Calculated properties

With PET-OMat-S (machine-learned potential), we obtain for monoclinic Ti$_{8}$C$_{2}$N$_{3}$ (C2/m) a lowest q = 0 optical phonon frequency ν$_{opt}$ (minus sign if imaginary) of 214.6 cm^-1.